Calculated properties

At the GW (G₀W₀@r2SCAN) level, MgGa₂S₂Se₂ in P1 shows a computed band-gap energy of 3.80 eV.
According to HSE06, InAl₃AsSb₃ in Pmm2 has a computed direct gap E_g,dir of 1.246 eV.
At the PBEsol level, Mn₅Fe₂Ni₇ in P4/mmm ((001) plane strained biaxially by +3.6%) shows an atomic volume of 12.0 Å^3/atom.
At the MACE-MPA-0 (machine-learned potential) level, PbSnMgTe₃ in Imm2 shows a ΔE_f of -0.51 eV atom⁻¹.
At the PBEsol level, HfSeCl₂ in R3m (remark: doubtful: the cell is unstable against strain in DFT) shows an isotropic shear modulus μ (Hill approximation) of 25.90 GPa, a Hill Young's modulus E_H of 70.20 GPa, a second-order elastic constant C11 of 135.7 GPa, a second-order elastic constant C12 of 108.1 GPa, a second-order elastic constant C13 of 34.10 GPa and a second-order elastic constant C33 of 123.5 GPa.
At the PBEsol level, Ba₃Sn₅ in Cmcm (ε_biax = +3% in the (001) plane, all other strains zero) shows an energy relative to the unstrained structure of 13.30 meV atom⁻¹ and a half-trace of the in-plane stress tensor (compression negative) of 2.074 GPa.
According to SevenNet-l3i5 (machine-learned potential), ZrNbO₄ in I4̄m2 has a minimum optical phonon frequency ω_min at the Γ point (imaginary modes negative) of 95.44 1/cm.
At the HSE06 level, Sr4ZnCdSn4O2S12 in P-4 shows a m_e* of 0.26 m₀.
According to PET-OMat-S (machine-learned potential), Sc₄MnPd₂Zn in R3̄m has a bulk modulus B of 88 GPa.
According to WC, TiMoCN in R3m (remark: doubtful: it includes the strain energy of another functional's geometry) has a ΔE_f of -0.99 eV atom⁻¹.
According to PBEsol, V₆RhGa in Pm3̄ ((110) plane strained biaxially by -1.5%) has a density of states N(E) averaged over approximately E_F ± 0.2 eV of 1.087 states/eV per atom, an energy relative to the unstrained structure of 6.837 meV atom⁻¹ and a half-trace of the in-plane stress tensor (compression negative) of -5.537 GPa.
At the PET-OMat-S (machine-learned potential) level, Ru₂Pt₂PdMn₂Ni in C2/m shows a bulk modulus B of 192 GPa.
According to PET-OMat-S (machine-learned potential), Cr₂Se₃ in P3̄1c ((0001) plane strained biaxially by +1%) has an energy relative to the unstrained structure of 1.448 meV atom⁻¹ and a half-trace of the in-plane stress tensor (compression negative) of 1.144 GPa.
According to PBEsol, LiCrS₂ in C2/m has an a-axis length of 5.827 angstrom, a lattice constant b of 3.447 angstrom, a lattice constant c of 5.985 angstrom, a ρ of 3.399 g cm⁻³, a mean nearest-neighbour distance of 2.423 angstrom and a lattice parameter β (conventional cell) of 90.43 °. Measurements on LiCrS2 (ordered NiAs type, P-3m1) find a density of 3.26 g/cm³ (X-ray density, X-ray diffraction).
According to HSE06, SrAu₄Sb₂ in R3̄m has a density of states N(E) averaged over approximately E_F ± 0.2 eV of 0.168 states/eV per atom.
According to LDA, Zn₇Cu in Fmmm (remark: doubtful: the k-mesh, or the interpolation on it, may be too coarse) has a density of states N(E) averaged over approximately E_F ± 0.2 eV of 0.311 states/eV per atom.
According to r2SCAN, Ti₇Mn₂ in C2/m has a ΔE_f of -0.06 eV atom⁻¹.
According to PBEsol+DMFT, Ti₄SnSiN₂ in P6̄m2 has a computed band-gap energy of 0.00 eV.
At the PBEsol level, MgNi₆Ga in P4/mmm (same cell size and shape as MgPt₆Ga) shows a mean nearest-neighbour distance of 2.649 angstrom and a ⟨d⟩ from the Ni site to its 12 NNs of 2.760 angstrom.
At the OFR2 level, Zr₂ScRu₃ in Immm (remark: doubtful: it includes the strain energy of another functional's geometry) shows a ΔE_f of -0.41 eV atom⁻¹.
According to LDA, TaReTe₄ in Pmma has an atomic volume of 24.3 Å^3/atom.
At the r2SCAN+D3(BJ) level, Ga8Se5S3 in P3m1 (+2% biaxial strain in the (0001) plane, other dimensions held) shows a mean nearest-neighbour distance of 2.425 angstrom, a smallest first-neighbour distance of sulfur of 2.385 angstrom and a maximum distance from S to its first-shell neighbors of 2.386 angstrom.
According to TM, MnFe₃Ni₁₂ in P4/mmm has a density of states N(E) averaged over approximately E_F ± 0.4 eV of 0.714 states/eV per atom, a spin polarization around the Fermi energy of -48.74 % and a maximum site-projected spin moment of 3.347 μ_B.
At the HSE06 level, NbB2 in P63/mmc (remark: doubtful) shows an isotropic shear modulus μ (Hill approximation) of 243.0 GPa, a second-order elastic constant C12 of 124.8 GPa, a Hill-averaged Poisson ratio of 0.170, an isotropic aggregate V_P of 9.689 km s⁻¹, a polycrystalline shear wave velocity of 6.109 km s⁻¹ and a Debye characteristic temperature from elastic data of 937.4 K. In experiments on NbB2 (P6/mmm), the Debye temperature is 606 K (calorimetric, low-temperature heat capacity).